DFT results

Task: estimate the TASK on r2SCAN geometries result for Si3Ge:B (P-4m2, 4.17% of Si sites, [B] = 1.5×10²¹ cm⁻³) (ordered alloy, periodic array of neutral dopants, site beside 4 Si, at the undoped r2SCAN lattice, site symmetry -42m, no spin-orbit coupling) (remark: the same calculation in HSE06 missed its lab check; another form is close in energy, and other methods may prefer it).
Answer: theoretical shift in band-gap energy when the undoped host is given as many holes, balanced by a uniform negative background charge 0.034 eV, hole effective mass from the plasma frequency (undoped host in jellium, same p) 0.345 m₀ and unscreened plasma energy of the undoped host at the same hole concentration with a jellium background 2.45 eV

Task: estimate the LAK on r2SCAN geometries result for Sb-doped SnO2 (P42/mnm, 2.08% of Sn sites substituted, 5.7×10²⁰ cm⁻³) (periodic neutral impurities, r2SCAN lattice of the undoped host, spin-orbit coupling neglected) (remark: the same calculation in HSE06 missed its lab check).
Answer: theoretical shift in band-gap energy when the undoped host is given as many electrons, balanced by a uniform positive background charge -0.001 eV, increase in the absorption threshold energy on adding the same number of electrons to the undoped host in jellium 0.991 eV, Drude effective mass of the pure host with as many conduction electrons on a homogeneous positive background 0.350 m₀ and bare plasma frequency ωp of the dopant-free host with equally many electrons in jellium 1.50 eV

Q: What does DFT-r2SCAN give for 3C-SiC (F-43m) with Bi on 3.7% of the C sites (1.8×10²¹ cm⁻³) (periodic array of neutral dopants, at the undoped r2SCAN lattice, no spin-orbit coupling) (remark: the same calculation in HSE06 missed its lab check)?
A: The theoretical shift in band-gap energy when the undoped host is given as many electrons, balanced by a uniform positive background charge is -0.016 eV, the Drude effective mass of the pure host with as many conduction electrons on a homogeneous positive background is 0.380 m₀ and the bare plasma frequency ωp of the dopant-free host with equally many electrons in jellium is 2.55 eV.

Q: What does LAK on r2SCAN geometries give for ZnO in the P63mc structure containing 8.8×10²⁰ niobium impurities per cubic centimeter on 2.08% of the zinc lattice positions (periodic array of neutral dopants, at the undoped r2SCAN lattice, site symmetry m, no spin-orbit coupling) (remark: the same calculation in HSE06 missed its lab check; another form is close in energy, and other methods may prefer it)?
A: The theoretical shift in band-gap energy when the undoped host is given as many electrons, balanced by a uniform positive background charge is -0.015 eV, the increase in the absorption threshold energy on adding the same number of electrons to the undoped host in jellium is 1.605 eV, the Drude effective mass of the pure host with as many conduction electrons on a homogeneous positive background is 0.519 m₀ and the bare plasma frequency ωp of the dopant-free host with equally many electrons in jellium is 2.16 eV.

Q: What does LAK on r2SCAN geometries give for GaN in the P63mc structure containing 6.1×10²⁰ germanium impurities per cubic centimeter on 1.39% of the gallium lattice positions (periodic neutral impurities, r2SCAN lattice of the undoped host, spin-orbit coupling neglected) (remark: the same calculation in HSE06 missed its lab check)?
A: The theoretical shift in band-gap energy when the undoped host is given as many electrons, balanced by a uniform positive background charge is -0.010 eV, the increase in the absorption threshold energy on adding the same number of electrons to the undoped host in jellium is 1.041 eV, the Drude effective mass of the pure host with as many conduction electrons on a homogeneous positive background is 0.373 m₀ and the bare plasma frequency ωp of the dopant-free host with equally many electrons in jellium is 1.50 eV.

Task: estimate the TASK on r2SCAN+rVV10 geometries result for 2H-phase MoSe2 (P63/mmc) with 2.08% P-for-Se substitution (dopant concentration 6.7×10²⁰ cm⁻³) (layered bulk crystal, periodic neutral dopants, pristine r2SCAN+rVV10 cell, no SOC) (remark: the same calculation in HSE06 missed its lab check).
Answer: theoretical shift in band-gap energy when the undoped host is given as many holes, balanced by a uniform negative background charge 0.006 eV

Task: estimate the DFT-r2SCAN result for In-doped Ge (Fd-3m, 3.4×10²⁰ cm⁻³, 0.781 at.% substitutional In) (periodic neutral impurities, r2SCAN lattice of the undoped host, spin-orbit coupling neglected, conduction band minimum taken at the L point) (remark: the same calculation in HSE06 missed its lab check; the band edge that is followed isn't the host's outermost in this method).
Answer: theoretical shift in band-gap energy when the undoped host is given as many holes, balanced by a uniform negative background charge 0.004 eV

Task: estimate the TASK on r2SCAN geometries result for Si3Ge (P-4m2) doped with phosphorus to 1.5×10²¹ atoms/cm³ (occupying 4.17% of the Si sites) (ordered alloy, periodic array of neutral dopants, site beside 4 Si, at the undoped r2SCAN lattice, site symmetry -42m, no spin-orbit coupling) (remark: the same calculation in HSE06 missed its lab check; another form is close in energy, and other methods may prefer it).
Answer: theoretical shift in band-gap energy when the undoped host is given as many electrons, balanced by a uniform positive background charge -0.044 eV

Task: estimate the TASK on r2SCAN geometries result for GaN in the P63mc structure containing 6.1×10²⁰ oxygen impurities per cubic centimeter on 1.39% of the nitrogen lattice positions (periodic neutral impurities, r2SCAN lattice of the undoped host, spin-orbit coupling neglected) (remark: the same calculation in HSE06 missed its lab check).
Answer: theoretical shift in band-gap energy when the undoped host is given as many electrons, balanced by a uniform positive background charge -0.024 eV, increase in the absorption threshold energy on adding the same number of electrons to the undoped host in jellium 1.050 eV, Drude effective mass of the pure host with as many conduction electrons on a homogeneous positive background 0.362 m₀ and bare plasma frequency ωp of the dopant-free host with equally many electrons in jellium 1.53 eV

Task: estimate the LAK on r2SCAN geometries result for P-doped 3C-SiC (F-43m) with 3.7% of the C sites substituted (1.8×10²¹ cm⁻³) (periodic neutral impurities, r2SCAN lattice of the undoped host, spin-orbit coupling neglected) (remark: the same calculation in HSE06 missed its lab check).
Answer: theoretical shift in band-gap energy when the undoped host is given as many electrons, balanced by a uniform positive background charge -0.060 eV, Drude effective mass of the pure host with as many conduction electrons on a homogeneous positive background 0.385 m₀ and bare plasma frequency ωp of the dopant-free host with equally many electrons in jellium 2.53 eV

Q: What does LAK on r2SCAN geometries give for GaN in the P63mc structure containing 9.2×10²⁰ germanium impurities per cubic centimeter on 2.08% of the gallium lattice positions (periodic neutral impurities, r2SCAN lattice of the undoped host, spin-orbit coupling neglected) (remark: the same calculation in HSE06 missed its lab check)?
A: The theoretical shift in band-gap energy when the undoped host is given as many electrons, balanced by a uniform positive background charge is -0.016 eV, the increase in the absorption threshold energy on adding the same number of electrons to the undoped host in jellium is 1.277 eV, the Drude effective mass of the pure host with as many conduction electrons on a homogeneous positive background is 0.419 m₀ and the bare plasma frequency ωp of the dopant-free host with equally many electrons in jellium is 1.74 eV.

Task: estimate the LAK on r2SCAN geometries result for β-Ga2O3 (C2/m) with Ge on 1.67% of the Ga sites (6.3×10²⁰ cm⁻³) (periodic array of neutral dopants, site beside 4 O, at the undoped r2SCAN lattice, site symmetry m, no spin-orbit coupling) (remark: the same calculation in HSE06 missed its lab check; another form is close in energy, and other methods may prefer it).
Answer: theoretical shift in band-gap energy when the undoped host is given as many electrons, balanced by a uniform positive background charge -0.003 eV, increase in the absorption threshold energy on adding the same number of electrons to the undoped host in jellium 0.826 eV, Drude effective mass of the pure host with as many conduction electrons on a homogeneous positive background 0.393 m₀ and bare plasma frequency ωp of the dopant-free host with equally many electrons in jellium 1.49 eV

Q: What does LAK on r2SCAN geometries give for Si3Ge (P-4m2) with Al on 1.56% of the Ge sites (1.9×10²⁰ cm⁻³) (ordered alloy, periodic array of neutral dopants, at the undoped r2SCAN lattice, no spin-orbit coupling) (remark: the same calculation in HSE06 missed its lab check)?
A: The theoretical shift in band-gap energy when the undoped host is given as many holes, balanced by a uniform negative background charge is 0.004 eV, the hole effective mass from the plasma frequency (undoped host in jellium, same p) is 0.329 m₀ and the unscreened plasma energy of the undoped host at the same hole concentration with a jellium background is 0.889 eV.

Task: estimate the DFT-r2SCAN result for monoclinic Ga2O3 (β phase, C2/m) with a substitutional Ta density of 9.5×10²⁰/cm³ (2.5% of the Ga lattice sites) (uncharged dopants in a regular array, each next to 6 oxygen atoms, r2SCAN lattice as before doping, SOC ignored) (remark: the same calculation in HSE06 missed its lab check).
Answer: theoretical shift in band-gap energy when the undoped host is given as many electrons, balanced by a uniform positive background charge -0.012 eV, increase in the absorption threshold energy on adding the same number of electrons to the undoped host in jellium 1.039 eV, Drude effective mass of the pure host with as many conduction electrons on a homogeneous positive background 0.425 m₀ and bare plasma frequency ωp of the dopant-free host with equally many electrons in jellium 1.76 eV

Task: estimate the HSE06 on r2SCAN geometries result for InP (F-43m) with Mg on 6.25% of the In sites (1.2×10²¹ cm⁻³) (periodic array of neutral dopants, at the undoped r2SCAN+rVV10 lattice, no spin-orbit coupling) (remark: this method missed its lab check).
Answer: theoretical shift in band-gap energy when the undoped host is given as many holes, balanced by a uniform negative background charge -0.009 eV, absorption-edge upshift ΔE (undoped host + jellium, same hole concentration p) 0.531 eV, hole effective mass from the plasma frequency (undoped host in jellium, same p) 0.523 m₀ and unscreened plasma energy of the undoped host at the same hole concentration with a jellium background 1.80 eV

Task: estimate the LAK on r2SCAN geometries result for GaAs (F-43m) with Ge replacing 3.7% of the As atoms (8.1×10²⁰ cm⁻³) (periodic neutral impurities, r2SCAN lattice of the undoped host, spin-orbit coupling neglected) (remark: the same calculation in HSE06 missed its lab check).
Answer: theoretical shift in band-gap energy when the undoped host is given as many holes, balanced by a uniform negative background charge 0.000 eV, absorption-edge upshift ΔE (undoped host + jellium, same hole concentration p) 0.453 eV, hole effective mass from the plasma frequency (undoped host in jellium, same p) 0.433 m₀ and unscreened plasma energy of the undoped host at the same hole concentration with a jellium background 1.61 eV

Task: estimate the HSE06 on r2SCAN geometries result for In2O3:Ge (Ia-3, 6.25% of In sites, [Ge] = 1.9×10²¹ cm⁻³) (uncharged dopants in a regular array, each next to 6 oxygen atoms, r2SCAN lattice as before doping, point symmetry -3 at the dopant, SOC ignored) (remark: this method missed its lab check; another form is close in energy, and other methods may prefer it).
Answer: theoretical shift in band-gap energy when the undoped host is given as many electrons, balanced by a uniform positive background charge -0.203 eV, increase in the absorption threshold energy on adding the same number of electrons to the undoped host in jellium 1.597 eV, Drude effective mass of the pure host with as many conduction electrons on a homogeneous positive background 0.428 m₀ and bare plasma frequency ωp of the dopant-free host with equally many electrons in jellium 2.48 eV

Q: What does HSE06 on r2SCAN+rVV10 geometries give for Ta-doped 2H-WSe2 (P63/mmc, 12.5% of W sites substituted, 2.0×10²¹ cm⁻³) (layered bulk crystal, periodic neutral dopants, pristine r2SCAN+rVV10 cell, no SOC) (remark: this method missed its lab check)?
A: The theoretical shift in band-gap energy when the undoped host is given as many holes, balanced by a uniform negative background charge is -0.036 eV.

Q: What does DFT-r2SCAN give for GaAs (F-43m) with Sn replacing 3.7% of the Ga atoms (8.1×10²⁰ cm⁻³) (periodic neutral impurities, r2SCAN lattice of the undoped host, spin-orbit coupling neglected) (remark: the same calculation in HSE06 missed its lab check)?
A: The theoretical shift in band-gap energy when the undoped host is given as many electrons, balanced by a uniform positive background charge is -0.005 eV.

Q: What does LAK on r2SCAN geometries give for As-doped Ge (Fd-3m, 8.1×10²⁰ cm⁻³, 1.85 at.% substitutional As) (periodic neutral impurities, r2SCAN lattice of the undoped host, spin-orbit coupling neglected, conduction band minimum taken at the L point) (remark: the same calculation in HSE06 missed its lab check)?
A: The theoretical shift in band-gap energy when the undoped host is given as many electrons, balanced by a uniform positive background charge is -0.008 eV.

Q: What does LAK on r2SCAN geometries give for InAs (F-43m) with Mg on 3.7% of the In sites (6.6×10²⁰ cm⁻³) (periodic array of neutral dopants, at the undoped r2SCAN+rVV10 lattice, no spin-orbit coupling) (remark: the same calculation in HSE06 missed its lab check)?
A: The theoretical shift in band-gap energy when the undoped host is given as many holes, balanced by a uniform negative background charge is 0.005 eV, the absorption-edge upshift ΔE (undoped host + jellium, same hole concentration p) is 0.387 eV, the hole effective mass from the plasma frequency (undoped host in jellium, same p) is 0.497 m₀ and the unscreened plasma energy of the undoped host at the same hole concentration with a jellium background is 1.35 eV.

Q: What does LAK on r2SCAN geometries give for GaAs (F-43m) with Sn on 6.25% of the Ga sites (1.4×10²¹ cm⁻³) (periodic array of neutral dopants, at the undoped r2SCAN lattice, no spin-orbit coupling) (remark: the same calculation in HSE06 missed its lab check)?
A: The theoretical shift in band-gap energy when the undoped host is given as many electrons, balanced by a uniform positive background charge is -0.011 eV.

Task: estimate the TASK on r2SCAN geometries result for 4H-SiC (P63mc) doped with antimony to 1.3×10²¹ cm⁻³ (2.78% of the silicon sites) (neutral impurity under periodic boundary conditions, cubic-like (k) site surrounded by 4 C, site-symmetry group 3m, cell held at the undoped r2SCAN lattice, without spin-orbit coupling) (remark: the same calculation in HSE06 missed its lab check; another form is close in energy, and other methods may prefer it).
Answer: theoretical shift in band-gap energy when the undoped host is given as many electrons, balanced by a uniform positive background charge -0.035 eV, Drude effective mass of the pure host with as many conduction electrons on a homogeneous positive background 0.427 m₀ and bare plasma frequency ωp of the dopant-free host with equally many electrons in jellium 2.08 eV

Q: What does LAK on r2SCAN geometries give for Be-doped GaN (P63mc, 2.78% of Ga sites substituted, 1.2×10²¹ cm⁻³) (periodic neutral impurities, r2SCAN lattice of the undoped host, spin-orbit coupling neglected) (remark: the same calculation in HSE06 missed its lab check)?
A: The theoretical shift in band-gap energy when the undoped host is given as many holes, balanced by a uniform negative background charge is 0.027 eV, the absorption-edge upshift ΔE (undoped host + jellium, same hole concentration p) is 0.298 eV, the hole effective mass from the plasma frequency (undoped host in jellium, same p) is 1.47 m₀ and the unscreened plasma energy of the undoped host at the same hole concentration with a jellium background is 1.07 eV.

Q: What does TASK on r2SCAN geometries give for InP (F-43m) at 6.25% S occupancy of the P site (1.2×10²¹ S atoms per cm³) (ordered doping with neutral centers, lattice parameters constrained to undoped r2SCAN+rVV10 values, excluding spin-orbit coupling) (remark: the same calculation in HSE06 missed its lab check)?
A: The theoretical shift in band-gap energy when the undoped host is given as many electrons, balanced by a uniform positive background charge is -0.042 eV.

Q: What does DFT-r2SCAN give for B-doped ZnO (P63mc, 6.25% of Zn sites substituted, 2.6×10²¹ cm⁻³) (periodic neutral impurities, r2SCAN lattice of the undoped host, spin-orbit coupling neglected) (remark: the same calculation in HSE06 missed its lab check)?
A: The theoretical shift in band-gap energy when the undoped host is given as many electrons, balanced by a uniform positive background charge is -0.057 eV, the increase in the absorption threshold energy on adding the same number of electrons to the undoped host in jellium is 1.958 eV, the Drude effective mass of the pure host with as many conduction electrons on a homogeneous positive background is 0.583 m₀ and the bare plasma frequency ωp of the dopant-free host with equally many electrons in jellium is 2.50 eV.

Task: estimate the HSE06 on r2SCAN geometries result for hafnium-doped R3m InGaZnO4 with a dopant concentration of 3.1×10²¹ cm⁻³ (25% of the zinc sites) (crystalline, separate Ga and Zn layers, periodic dopants (q = 0), undoped r2SCAN cell, w/o SOC) (remark: this method missed its lab check).
Answer: theoretical shift in band-gap energy when the undoped host is given as many electrons, balanced by a uniform positive background charge -0.433 eV, increase in the absorption threshold energy on adding the same number of electrons to the undoped host in jellium 2.531 eV, Drude effective mass of the pure host with as many conduction electrons on a homogeneous positive background 0.707 m₀ and bare plasma frequency ωp of the dopant-free host with equally many electrons in jellium 3.46 eV

Task: estimate the LAK on r2SCAN geometries result for silicon-doped R3m InGaZnO4 with a dopant concentration of 1.4×10²¹ cm⁻³ (11.1% of the gallium sites) (crystalline, separate Ga and Zn layers, periodic dopants (q = 0), undoped r2SCAN cell, w/o SOC) (remark: the same calculation in HSE06 missed its lab check).
Answer: theoretical shift in band-gap energy when the undoped host is given as many electrons, balanced by a uniform positive background charge 0.017 eV, increase in the absorption threshold energy on adding the same number of electrons to the undoped host in jellium 1.343 eV, Drude effective mass of the pure host with as many conduction electrons on a homogeneous positive background 0.465 m₀ and bare plasma frequency ωp of the dopant-free host with equally many electrons in jellium 2.01 eV

Task: estimate the TASK on r2SCAN+rVV10 geometries result for 2H-WSe2 (P63/mmc) with Nb on 3.12% of the W sites (5.0×10²⁰ cm⁻³) (bulk layered crystal, periodic array of neutral dopants, at the undoped r2SCAN+rVV10 lattice, no spin-orbit coupling) (remark: the same calculation in HSE06 missed its lab check).
Answer: theoretical shift in band-gap energy when the undoped host is given as many holes, balanced by a uniform negative background charge 0.003 eV

Q: What does LAK on r2SCAN geometries give for β-Ga2O3 (C2/m) with Si on 2.5% of the Ga sites (9.5×10²⁰ cm⁻³) (periodic array of neutral dopants, site beside 4 O, at the undoped r2SCAN lattice, no spin-orbit coupling) (remark: the same calculation in HSE06 missed its lab check)?
A: The theoretical shift in band-gap energy when the undoped host is given as many electrons, balanced by a uniform positive background charge is -0.005 eV, the increase in the absorption threshold energy on adding the same number of electrons to the undoped host in jellium is 1.024 eV, the Drude effective mass of the pure host with as many conduction electrons on a homogeneous positive background is 0.427 m₀ and the bare plasma frequency ωp of the dopant-free host with equally many electrons in jellium is 1.75 eV.

Q: What does LAK on r2SCAN+rVV10 geometries give for 2H-phase MoS2 (P63/mmc) with 2% V-for-Mo substitution (dopant concentration 3.7×10²⁰ cm⁻³) (layered bulk crystal, periodic neutral dopants, pristine r2SCAN+rVV10 cell, no SOC) (remark: the same calculation in HSE06 missed its lab check)?
A: The theoretical shift in band-gap energy when the undoped host is given as many holes, balanced by a uniform negative background charge is 0.002 eV, the hole effective mass from the plasma frequency (undoped host in jellium, same p) is 0.781 m₀ and the unscreened plasma energy of the undoped host at the same hole concentration with a jellium background is 0.807 eV.

Task: estimate the LAK on r2SCAN geometries result for SiGe (F-43m) with Bi replacing 3.7% of the Ge atoms (8.7×10²⁰ cm⁻³) (neutral dopants arranged periodically in an ordered alloy, fixed undoped r2SCAN cell, without spin-orbit interaction) (remark: the same calculation in HSE06 missed its lab check).
Answer: theoretical shift in band-gap energy when the undoped host is given as many electrons, balanced by a uniform positive background charge -0.004 eV, Drude effective mass of the pure host with as many conduction electrons on a homogeneous positive background 0.385 m₀ and bare plasma frequency ωp of the dopant-free host with equally many electrons in jellium 1.76 eV